Relaxed structures from a DFT study of Sn on Si's site at the C core of the Frank partial of vacancy type in SiC (P63mc)

They can include metastable forms and reference structures, such as a clean host or a free molecule. Learned potentials proposed many of the starting structures, and made any amorphous part.

The defect in the dipole's cell (C360Si359Sn, charge -2), relaxed in r2SCAN:
720
Lattice="15.9459 -19.0004 0.0069 16.0182 19.0004 0.1043 0 0 12.3107" pbc="T T T"
C 14.197 -6.487 0.044
Si 24.798 -8.031 0.066
C 19.48 -6.543 0.061
Si 15.983 -5.926 0.058
Si 21.237 -5.857 0.066
C 16.032 -4.058 0.086
C 21.252 -3.998 0.078
C 10.717 -3.715 0.058
Si 17.798 -3.433 0.086
Si 12.556 -3.34 0.088
C 17.871 -1.563 0.109
Si 16.136 -0.933 0.126
Si 21.352 -0.898 0.1
C 16.114 0.931 0.145
C 21.239 0.92 0.137
Si 19.527 1.544 0.128
C 8.985 2.861 0.114
C 14.29 3.41 0.139
C 19.488 3.419 0.112
Si 10.734 3.746 0.14
Si 21.257 3.966 0.103
Si 16.033 4.055 0.123
C 10.688 5.606 0.107
Si 7.116 5.763 0.06
C 21.277 5.84 0.091
C 16.009 5.93 0.105
Si 12.459 6.377 0.106
Si 17.774 6.566 0.097
C 7.126 7.665 0.061
C 12.467 8.255 0.09
C 17.767 8.46 0.083
Si 10.661 8.689 0.083
Si 15.992 9.075 0.084
C 10.663 10.568 0.068
C 12.702 -1.515 0.163
Si 10.996 -0.878 0.214
Si 14.386 1.55 0.174
C 11.048 0.913 0.269
Si 9.234 1.012 0.368
Sn 6.322 0.278 1.149
C 8.006 -3.328 1.406
Si 4.414 -2.335 1.435
C 4.287 -0.423 1.376
C 16.78 -16.753 1.49
C 18.617 -14.194 1.528
C 13.238 -14.035 1.519
Si 15.031 -13.487 1.525
C 15.045 -11.567 1.547
C 9.733 -11.1 1.528
Si 13.287 -10.822 1.543
C 7.946 -8.393 1.507
Si 11.515 -8.151 1.542
C 6.166 -5.68 1.482
Si 7.974 -5.235 1.466
C 2.6 -2.93 1.461
Si 0.768 0.321 1.454
C 6.334 2.491 1.498
Si 2.657 2.881 1.484
Si 20.399 -13.498 1.551
C 20.4 -11.574 1.574
Si 18.605 -10.988 1.563
C 18.597 -9.091 1.578
C 13.268 -8.929 1.556
C 23.924 -8.741 1.603
Si 16.829 -8.452 1.574
Si 22.118 -8.297 1.593
C 16.844 -6.565 1.594
C 22.117 -6.433 1.603
C 11.522 -6.268 1.556
Si 18.611 -5.93 1.602
Si 13.342 -5.833 1.585
Si 23.865 -5.7 1.605
C 18.646 -4.062 1.621
C 13.401 -3.984 1.625
C 23.842 -3.887 1.608
Si 15.186 -3.416 1.63
Si 20.399 -3.396 1.621
Si 9.825 -3.021 1.601
Si 25.486 -2.952 1.607
C 29.107 -2.935 1.598
C 20.487 -1.543 1.638
Si 24.218 -1.066 1.601
Si 18.733 -0.931 1.648
C 30.889 -0.308 1.581
C 25.29 0.467 1.567
Si 27.184 0.526 1.587
C 27.374 2.523 1.605
Si 29.184 3.024 1.606
C 22.096 3.349 1.642
Si 8.048 3.354 1.628
Si 23.884 3.781 1.612
C 8.037 5.247 1.613
C 23.936 5.641 1.616
C 13.37 5.842 1.648
C 18.64 5.929 1.637
Si 25.755 5.995 1.622
Si 9.781 6.111 1.638
Si 15.127 6.536 1.642
Si 20.421 6.494 1.629
C 9.799 7.99 1.624
Si 7.983 8.384 1.604
C 15.122 8.422 1.627
C 20.418 8.383 1.619
Si 23.994 8.712 1.619
Si 13.329 8.944 1.626
Si 18.657 9.069 1.62
C 13.317 10.843 1.612
C 18.64 10.971 1.607
Si 11.508 11.308 1.607
Si 22.203 11.406 1.606
Si 16.854 11.626 1.608
C 11.492 13.22 1.6
C 16.832 13.544 1.595
Si 13.212 14.093 1.598
Si 18.625 14.157 1.587
Si 14.963 16.754 1.582
C 15.279 -1.553 1.667
Si 13.556 -0.916 1.7
C 13.563 0.926 1.725
C 18.673 0.929 1.667
Si 22.193 1.48 1.684
Si 16.951 1.561 1.679
C 11.677 3.321 1.689
C 16.891 3.439 1.663
Si 13.41 3.99 1.675
Si 18.645 4.048 1.651
C 9.969 -1.19 1.784
Si 11.829 1.506 1.785
C 8.788 -0.103 2.056
C 7.353 -0.636 2.721
Si 7.188 -2.538 2.916
C 14.044 -16.691 3.036
Si 15.868 -16.099 3.036
Si 8.848 -7.858 3.046
C 8.835 -5.957 3.024
Si 5.31 -4.957 3.015
C 5.341 -3.014 2.977
C 1.684 -0.329 2.992
Si 3.511 0.295 2.951
C 3.581 2.239 3.013
C 15.915 -14.17 3.06
Si 17.71 -13.552 3.071
Si 12.382 -13.298 3.061
C 17.718 -11.632 3.096
C 12.388 -11.381 3.078
Si 15.942 -10.966 3.091
Si 21.262 -10.874 3.123
Si 10.637 -10.575 3.069
C 15.936 -9.071 3.107
C 21.252 -8.99 3.128
C 10.602 -8.68 3.075
Si 14.179 -8.365 3.101
Si 19.473 -8.427 3.123
Si 24.798 -8.031 3.144
C 14.198 -6.488 3.122
C 19.48 -6.543 3.139
C 24.799 -6.165 3.144
Si 15.984 -5.926 3.136
Si 21.237 -5.857 3.144
Si 10.663 -5.577 3.095
Si 26.517 -5.25 3.146
C 10.713 -3.713 3.138
Si 22.991 -3.303 3.148
C 26.489 -3.327 3.145
Si 28.155 -2.323 3.137
C 23.151 -1.419 3.147
C 28.076 -0.271 3.127
Si 29.952 0.352 3.126
Si 24.452 1.261 3.095
Si 5.388 2.96 3.051
C 24.711 3.1 3.144
Si 26.541 3.318 3.148
C 5.372 4.907 3.094
Si 7.116 5.762 3.144
C 7.126 7.665 3.142
C 10.663 10.568 3.147
C 21.304 10.839 3.146
Si 14.172 11.554 3.149
Si 19.538 11.578 3.144
C 14.143 13.492 3.139
C 19.525 13.498 3.128
Si 15.922 14.183 3.133
C 15.894 16.111 3.121
Si 17.711 16.742 3.106
C 16.032 -4.058 3.164
C 21.252 -3.998 3.156
Si 17.798 -3.433 3.164
Si 12.553 -3.338 3.167
C 17.871 -1.563 3.187
C 12.696 -1.512 3.242
Si 16.136 -0.933 3.204
Si 21.352 -0.898 3.177
C 16.114 0.931 3.222
C 21.239 0.92 3.214
Si 19.527 1.544 3.206
C 8.989 2.868 3.187
C 14.29 3.411 3.217
C 19.488 3.419 3.19
Si 10.735 3.748 3.218
Si 21.257 3.966 3.181
Si 16.033 4.055 3.201
C 26.608 5.251 3.16
C 10.689 5.608 3.184
C 21.277 5.84 3.169
C 16.009 5.93 3.182
Si 23.078 6.315 3.157
Si 12.459 6.378 3.185
Si 17.774 6.566 3.174
C 23.077 8.197 3.157
C 12.468 8.256 3.168
C 17.768 8.461 3.161
Si 10.661 8.69 3.162
Si 21.323 8.944 3.156
Si 15.992 9.075 3.163
C 15.972 10.978 3.15
Si 10.988 -0.871 3.296
Si 14.386 1.55 3.252
C 11.048 0.919 3.351
Si 9.231 1.024 3.465
Si 6.369 0.21 4.308
C 4.491 -0.361 4.432
Si 7.972 -5.239 4.548
C 8.001 -3.341 4.494
C 2.624 -2.906 4.537
Si 4.454 -2.312 4.505
Si 0.768 0.321 4.537
C 16.78 -16.752 4.569
C 18.616 -14.195 4.607
C 13.237 -14.034 4.597
Si 15.03 -13.487 4.603
Si 20.399 -13.498 4.635
C 15.045 -11.567 4.625
C 9.733 -11.1 4.605
Si 18.605 -10.988 4.642
Si 13.286 -10.822 4.62
C 13.268 -8.929 4.634
C 7.945 -8.393 4.585
Si 11.515 -8.151 4.62
C 11.522 -6.268 4.633
C 6.164 -5.683 4.56
C 25.29 0.467 4.645
C 6.348 2.293 4.555
Si 2.657 2.88 4.561
C 20.398 -11.574 4.656
C 18.597 -9.091 4.656
C 23.925 -8.742 4.681
Si 16.829 -8.452 4.652
Si 22.119 -8.297 4.672
C 16.845 -6.565 4.672
C 22.117 -6.434 4.681
Si 18.611 -5.931 4.68
Si 13.342 -5.833 4.663
Si 23.865 -5.7 4.683
C 18.646 -4.062 4.699
C 13.401 -3.984 4.701
C 23.842 -3.886 4.686
Si 15.186 -3.416 4.707
Si 20.399 -3.396 4.698
Si 9.818 -3.017 4.679
Si 25.486 -2.952 4.685
C 29.108 -2.934 4.676
C 15.279 -1.553 4.744
C 20.487 -1.543 4.715
Si 24.218 -1.066 4.679
Si 18.734 -0.931 4.726
C 30.889 -0.307 4.663
Si 27.184 0.527 4.665
C 18.674 0.929 4.745
C 27.374 2.523 4.683
Si 29.184 3.025 4.684
Si 8.038 3.312 4.703
C 22.096 3.349 4.72
C 16.891 3.44 4.74
Si 23.884 3.781 4.689
Si 18.645 4.049 4.729
C 8.029 5.223 4.691
C 23.936 5.641 4.693
C 13.371 5.843 4.726
C 18.64 5.929 4.715
Si 25.755 5.995 4.7
Si 9.778 6.102 4.716
Si 15.127 6.536 4.72
Si 20.421 6.494 4.707
C 9.797 7.985 4.702
Si 7.982 8.383 4.683
C 15.122 8.423 4.705
C 20.418 8.383 4.697
Si 23.994 8.712 4.696
Si 13.329 8.944 4.704
Si 18.657 9.07 4.698
C 13.317 10.843 4.69
C 18.641 10.971 4.686
Si 11.509 11.308 4.685
Si 22.202 11.406 4.683
Si 16.858 11.63 4.686
C 11.493 13.22 4.679
C 16.839 13.552 4.673
Si 13.213 14.094 4.676
Si 18.636 14.169 4.664
Si 14.964 16.755 4.662
Si 13.555 -0.915 4.776
C 13.566 0.927 4.803
Si 22.193 1.48 4.762
Si 16.952 1.561 4.756
C 11.678 3.323 4.767
Si 13.411 3.991 4.753
C 9.95 -1.182 4.861
Si 11.831 1.509 4.862
C 8.769 -0.068 5.118
C 7.287 -0.561 5.701
Si 7.184 -2.519 5.982
Si 3.564 0.305 6.008
C 14.044 -16.691 6.114
Si 15.868 -16.098 6.113
C 15.914 -14.17 6.138
Si 17.709 -13.553 6.148
Si 12.382 -13.298 6.139
Si 10.637 -10.575 6.147
Si 8.848 -7.859 6.124
C 8.836 -5.96 6.102
Si 5.314 -4.954 6.092
C 5.347 -3.007 6.054
C 1.718 -0.325 6.055
C 3.586 2.239 6.088
Si 5.402 2.912 6.107
C 17.717 -11.633 6.174
C 12.387 -11.381 6.156
Si 15.942 -10.967 6.169
Si 21.264 -10.875 6.2
C 15.937 -9.071 6.185
C 21.253 -8.991 6.206
C 10.602 -8.681 6.153
Si 14.179 -8.365 6.178
Si 19.474 -8.428 6.2
Si 24.798 -8.031 6.222
C 14.198 -6.488 6.199
C 19.481 -6.543 6.217
C 24.799 -6.165 6.222
Si 15.984 -5.927 6.213
Si 21.237 -5.857 6.221
Si 10.664 -5.577 6.171
Si 26.517 -5.25 6.224
C 16.033 -4.058 6.24
C 21.252 -3.998 6.234
C 10.712 -3.711 6.213
Si 17.798 -3.433 6.241
Si 12.553 -3.337 6.243
Si 22.991 -3.303 6.225
C 26.489 -3.327 6.223
Si 28.155 -2.322 6.215
C 23.151 -1.419 6.225
C 28.076 -0.271 6.206
Si 29.953 0.353 6.204
Si 24.451 1.261 6.172
C 24.71 3.1 6.222
Si 26.541 3.318 6.225
C 5.381 4.878 6.158
C 26.608 5.251 6.237
Si 7.117 5.751 6.219
C 21.277 5.84 6.246
Si 23.078 6.315 6.235
C 7.127 7.658 6.218
C 23.077 8.197 6.234
C 12.467 8.255 6.246
C 17.768 8.461 6.239
Si 10.66 8.687 6.239
Si 21.323 8.945 6.234
Si 15.993 9.077 6.241
C 10.663 10.567 6.224
C 21.304 10.84 6.224
C 15.973 10.98 6.228
Si 14.173 11.555 6.226
Si 19.539 11.58 6.222
C 14.146 13.495 6.216
C 19.529 13.503 6.206
Si 15.926 14.188 6.211
C 15.903 16.116 6.198
Si 17.725 16.75 6.181
C 17.872 -1.563 6.264
C 12.693 -1.512 6.316
Si 16.138 -0.932 6.281
Si 21.352 -0.898 6.255
C 16.115 0.931 6.3
C 21.239 0.92 6.292
Si 19.527 1.544 6.283
Si 14.389 1.551 6.329
C 8.988 2.866 6.267
C 14.291 3.411 6.295
C 19.487 3.419 6.268
Si 10.734 3.748 6.295
Si 21.257 3.966 6.258
Si 16.033 4.056 6.279
C 10.688 5.607 6.262
C 16.009 5.931 6.26
Si 12.458 6.377 6.262
Si 17.774 6.566 6.252
Si 10.984 -0.87 6.368
C 11.046 0.919 6.425
Si 9.228 1.024 6.54
Si 6.354 0.231 7.367
C 4.493 -0.357 7.513
C 16.784 -16.751 7.644
C 6.167 -5.679 7.638
Si 7.974 -5.233 7.621
C 8.003 -3.324 7.562
C 2.629 -2.903 7.616
Si 4.458 -2.308 7.584
Si 0.785 0.323 7.607
C 6.348 2.29 7.636
Si 2.661 2.879 7.636
C 18.618 -14.197 7.682
C 13.237 -14.034 7.674
Si 15.029 -13.487 7.68
Si 20.404 -13.512 7.704
C 15.044 -11.567 7.703
C 20.401 -11.583 7.729
C 9.733 -11.101 7.683
Si 18.607 -10.991 7.718
Si 13.286 -10.822 7.698
C 18.599 -9.093 7.733
C 13.268 -8.929 7.711
Si 16.83 -8.453 7.729
C 7.945 -8.395 7.662
Si 22.119 -8.297 7.749
Si 11.515 -8.151 7.696
C 16.845 -6.565 7.75
C 11.524 -6.268 7.709
Si 13.343 -5.833 7.739
C 30.899 -0.306 7.736
C 25.289 0.467 7.722
Si 27.183 0.527 7.742
Si 18.639 14.171 7.742
Si 14.969 16.757 7.737
C 23.925 -8.744 7.758
C 22.118 -6.433 7.759
Si 18.612 -5.931 7.757
Si 23.865 -5.699 7.76
C 18.646 -4.062 7.777
C 13.402 -3.984 7.776
C 23.841 -3.886 7.764
Si 15.187 -3.416 7.783
Si 20.399 -3.396 7.776
Si 9.823 -3.015 7.754
Si 25.486 -2.951 7.762
C 29.11 -2.933 7.753
C 15.28 -1.553 7.819
C 20.487 -1.543 7.793
Si 24.217 -1.066 7.756
Si 13.558 -0.915 7.85
Si 18.734 -0.931 7.804
C 18.674 0.929 7.823
Si 22.192 1.48 7.84
Si 16.952 1.561 7.834
C 27.374 2.524 7.76
Si 29.184 3.025 7.761
Si 8.038 3.309 7.781
C 11.678 3.323 7.844
C 22.096 3.349 7.797
C 16.891 3.44 7.818
Si 23.884 3.781 7.767
Si 13.411 3.991 7.831
Si 18.645 4.049 7.806
C 8.028 5.22 7.77
C 23.936 5.641 7.771
C 13.371 5.843 7.804
C 18.64 5.929 7.792
Si 25.755 5.995 7.778
Si 9.777 6.101 7.794
Si 15.127 6.536 7.797
Si 20.421 6.494 7.785
C 9.797 7.984 7.78
Si 7.982 8.38 7.759
C 15.122 8.423 7.782
C 20.418 8.384 7.775
Si 23.994 8.712 7.774
Si 13.329 8.945 7.782
Si 18.658 9.071 7.775
C 13.318 10.843 7.767
C 18.642 10.973 7.764
Si 11.509 11.308 7.762
Si 22.204 11.407 7.761
Si 16.859 11.631 7.763
C 11.494 13.221 7.756
C 16.842 13.554 7.751
Si 13.214 14.095 7.754
C 9.957 -1.182 7.937
C 13.567 0.927 7.878
Si 11.833 1.508 7.936
C 8.774 -0.068 8.178
C 7.293 -0.558 8.736
C 5.351 -3.004 9.133
Si 7.188 -2.516 9.055
C 1.718 -0.324 9.133
Si 3.562 0.306 9.089
C 14.044 -16.69 9.19
Si 15.868 -16.097 9.188
C 15.915 -14.17 9.214
Si 17.709 -13.553 9.224
Si 12.382 -13.298 9.217
C 12.388 -11.381 9.233
Si 15.942 -10.967 9.246
Si 10.637 -10.575 9.224
C 10.603 -8.681 9.23
Si 8.849 -7.86 9.199
C 8.839 -5.962 9.174
Si 10.666 -5.579 9.246
Si 5.316 -4.952 9.17
C 3.586 2.239 9.167
Si 5.401 2.914 9.185
C 5.381 4.879 9.236
C 17.717 -11.633 9.25
Si 21.264 -10.875 9.274
C 15.937 -9.071 9.262
C 21.253 -8.99 9.282
Si 14.179 -8.365 9.256
Si 19.473 -8.428 9.277
Si 24.798 -8.031 9.299
C 14.198 -6.487 9.276
C 19.481 -6.543 9.294
C 24.799 -6.165 9.299
Si 15.984 -5.927 9.291
Si 21.237 -5.857 9.299
Si 26.517 -5.25 9.301
C 16.032 -4.058 9.318
C 21.252 -3.998 9.312
C 10.718 -3.715 9.287
Si 17.798 -3.433 9.319
Si 12.557 -3.339 9.319
Si 22.991 -3.303 9.303
C 26.489 -3.327 9.299
Si 28.155 -2.322 9.291
C 17.871 -1.563 9.342
C 23.15 -1.419 9.302
Si 21.352 -0.898 9.333
C 28.075 -0.27 9.28
Si 29.952 0.353 9.277
Si 24.451 1.261 9.25
C 8.989 2.863 9.346
C 24.71 3.1 9.3
Si 26.541 3.318 9.303
C 19.488 3.419 9.345
Si 21.257 3.966 9.336
C 26.608 5.251 9.315
C 10.688 5.606 9.34
Si 7.116 5.751 9.296
C 21.277 5.84 9.324
C 16.009 5.93 9.338
Si 23.078 6.315 9.313
Si 12.458 6.377 9.339
Si 17.774 6.566 9.33
C 7.126 7.658 9.296
C 23.077 8.197 9.312
C 12.467 8.255 9.323
C 17.768 8.461 9.317
Si 10.66 8.687 9.316
Si 21.323 8.945 9.312
Si 15.993 9.077 9.318
C 10.663 10.567 9.301
C 21.304 10.841 9.302
C 15.974 10.981 9.305
Si 14.174 11.555 9.303
Si 19.54 11.581 9.3
C 14.147 13.495 9.293
C 19.53 13.505 9.284
Si 15.927 14.188 9.288
C 15.904 16.116 9.276
Si 17.725 16.75 9.258
C 12.704 -1.514 9.391
Si 10.999 -0.873 9.44
Si 16.137 -0.933 9.358
C 16.114 0.931 9.377
C 21.239 0.92 9.37
Si 14.387 1.55 9.407
Si 19.527 1.544 9.361
C 14.29 3.411 9.372
Si 10.734 3.747 9.373
Si 16.033 4.055 9.357
C 11.052 0.916 9.498
Si 9.237 1.02 9.604
Si 6.358 0.217 10.411
C 8.016 -3.346 10.628
C 4.492 -0.359 10.599
C 16.781 -16.751 10.72
C 7.946 -8.393 10.74
C 6.168 -5.679 10.716
Si 7.979 -5.243 10.694
C 2.627 -2.903 10.694
Si 4.456 -2.309 10.663
Si 0.765 0.323 10.677
C 6.347 2.297 10.719
Si 2.658 2.881 10.714
C 18.616 -14.195 10.758
C 13.238 -14.034 10.752
Si 15.03 -13.487 10.758
Si 20.397 -13.495 10.774
C 15.045 -11.567 10.78
C 20.398 -11.573 10.802
C 9.733 -11.1 10.761
Si 18.605 -10.987 10.794
Si 13.287 -10.822 10.775
C 18.597 -9.09 10.811
C 13.268 -8.929 10.789
C 23.925 -8.742 10.835
Si 16.829 -8.452 10.807
Si 22.118 -8.297 10.826
Si 11.515 -8.151 10.774
C 16.844 -6.565 10.827
C 22.117 -6.434 10.836
C 11.523 -6.268 10.787
Si 18.611 -5.931 10.835
Si 13.342 -5.833 10.817
Si 23.865 -5.7 10.838
C 23.841 -3.886 10.841
Si 9.833 -3.024 10.828
Si 25.486 -2.951 10.839
C 29.108 -2.934 10.83
Si 24.218 -1.066 10.834
C 30.887 -0.307 10.808
C 25.289 0.467 10.799
Si 27.184 0.527 10.819
C 27.374 2.524 10.838
Si 29.184 3.025 10.838
Si 23.884 3.781 10.845
C 8.028 5.222 10.847
C 23.936 5.641 10.849
Si 7.982 8.383 10.836
C 13.317 10.843 10.844
C 18.642 10.972 10.841
Si 11.509 11.308 10.839
Si 22.203 11.407 10.839
Si 16.858 11.63 10.841
C 11.493 13.22 10.833
C 16.841 13.553 10.829
Si 13.213 14.094 10.831
Si 18.638 14.171 10.82
Si 14.964 16.755 10.813
C 18.646 -4.062 10.854
C 13.402 -3.984 10.855
Si 15.187 -3.416 10.862
Si 20.399 -3.396 10.854
C 15.28 -1.554 10.898
C 20.486 -1.543 10.871
Si 13.557 -0.916 10.93
Si 18.733 -0.931 10.881
C 18.673 0.929 10.9
Si 22.193 1.48 10.918
Si 16.951 1.561 10.912
Si 8.039 3.31 10.859
C 11.677 3.321 10.923
C 22.096 3.349 10.875
C 16.891 3.439 10.896
Si 13.41 3.99 10.908
Si 18.645 4.048 10.884
C 13.37 5.842 10.881
C 18.64 5.929 10.87
Si 25.755 5.995 10.856
Si 9.777 6.101 10.871
Si 15.127 6.535 10.874
Si 20.421 6.494 10.862
C 9.797 7.985 10.857
C 15.122 8.422 10.859
C 20.418 8.384 10.852
Si 23.994 8.712 10.852
Si 13.329 8.944 10.859
Si 18.658 9.07 10.853
C 9.987 -1.193 11.005
C 13.565 0.926 10.958
Si 11.831 1.505 11.014
C 8.803 -0.099 11.231
C 7.371 -0.647 11.678
Si 7.2 -2.543 12.113
Si 5.315 -4.953 12.249
C 5.348 -2.998 12.212
C 1.679 -0.328 12.197
Si 3.504 0.297 12.16
C 3.583 2.241 12.247
C 14.044 -16.691 12.268
Si 15.868 -16.099 12.267
C 15.916 -14.17 12.293
Si 17.71 -13.552 12.302
Si 12.382 -13.298 12.294
C 17.718 -11.632 12.328
C 12.388 -11.381 12.311
Si 15.942 -10.966 12.323
Si 10.637 -10.575 12.302
C 15.936 -9.071 12.34
C 10.603 -8.68 12.308
Si 14.179 -8.365 12.334
Si 8.849 -7.859 12.279
C 8.837 -5.959 12.255
Si 10.665 -5.579 12.326
Si 24.452 1.261 12.328
Si 5.387 2.971 12.254
C 5.37 4.912 12.302
Si 17.711 16.744 12.334
Si 21.262 -10.874 12.352
C 21.251 -8.99 12.36
Si 19.472 -8.427 12.355
C 24.799 -6.165 12.377
Si 26.517 -5.25 12.378
Si 22.991 -3.303 12.381
C 26.489 -3.327 12.377
Si 28.155 -2.323 12.369
C 23.151 -1.419 12.38
C 28.076 -0.271 12.359
Si 29.952 0.352 12.356
C 24.711 3.1 12.377
Si 26.541 3.318 12.381
C 26.608 5.251 12.393
Si 23.078 6.315 12.39
C 23.077 8.197 12.39
Si 21.323 8.945 12.389
C 21.304 10.84 12.379
C 15.972 10.978 12.381
Si 14.172 11.554 12.381
Si 19.539 11.58 12.377
C 14.143 13.492 12.37
C 19.529 13.503 12.362
Si 15.922 14.184 12.365
C 15.895 16.112 12.352
